First-principles data

Calculations on alpha-Mn2V2O7 (space group P-1) with r2SCAN+U yield a mean Bader atomic volume of manganese of 10.3 Å^3, a mean Bader atomic volume of vanadium of 7.3 Å^3 and a mean Bader atomic volume of oxygen of 15.0 Å^3.

Calculations on HfTi2B6 (space group P6/mmm, hexagonal) with r²SCAN yield a Fermi-level density of states g(E_F) in the presence of SOC of 0.11 per eV per atom and a cohesive energy with SOC of 6.91 eV per atom.

With r2SCAN with spin–orbit coupling, we obtain for Sr(ClO4)2·9H2O (space group Cmcm, orthorhombic) a hole-band spin splitting of 0.00 meV, a spin-splitting coefficient α_VB of 0.00 eV Å, a conduction-electron spin splitting of 0.00 meV and a conduction-band spin-splitting coefficient α of 0.00 eV Å.

With r2SCAN+U+rVV10, we obtain for Ag6MnCl12 (space group R-3) a V/N of 22.6 Å3/atom.

Calculations on AgMg2WO6 (space group P1, triclinic) with r²SCAN yield a mean Bader charge on silver atoms of 1.00 e, a mean Bader charge on magnesium atoms of 1.77 e, a mean Bader charge on tungsten atoms of 3.11 e and a mean Bader charge on oxygen atoms of -1.27 e.

Calculations on SnCl4·3H2O (space group P21/c, monoclinic) with r2SCAN+rVV10 yield an electron DOS effective mass of 0.89 m0, an effective density of states in the conduction band at 300 K of 2.1e+19 cm⁻³, an energy separation between the two lowest conduction bands of 0.24 eV, a hole effective mass m_p* of 33 m0, a hole density-of-states effective mass of 22 m0 and a 300 K effective density of valence-band states N_V of 2.7e+21 cm⁻³.

With r²SCAN, we obtain for MnCo2GaN (space group P4/mmm) a formation enthalpy of -0.18 eV per atom.

Calculations on Re5Co2P12 (space group Pnnm, orthorhombic) with r²SCAN yield a Fermi-level density of states g(E_F) in the presence of SOC of 0.25 per eV per atom.

With r²SCAN, we obtain for CaMg2WO6 (space group R3, rhombohedral) an electric field gradient (EFG) V_zz at calcium nuclei of 2.98 ×10²¹ V/m², an EFG asymmetry parameter η at the Ca site of 0.00, a Ca quadrupolar coupling magnitude of 2.94 MHz, a highest-frequency Ca NQR line of 0.630 MHz, an electric field gradient (EFG) V_zz at tungsten nuclei of 5.53 ×10²¹ V/m² and an EFG asymmetry parameter η at the W site of 0.00.

Calculations on Cs3PdS2 (space group R-3c, rhombohedral) with HSE yield a maximum absolute site-projected moment within Pd spheres of 0.51 μ_B and a maximum absolute site-projected moment within S spheres of 0.12 μ_B.

With r²SCAN, we obtain for CsRu(SO4)2 (space group C2/m, monoclinic) a molecular-field ordering temperature of 73 K and a Curie-Weiss temperature θ_CW of -76 K.

Calculations on RuBr2Cl2 (space group Cmmm, orthorhombic) with r2SCAN+rVV10 yield a formation enthalpy of -0.59 eV per atom.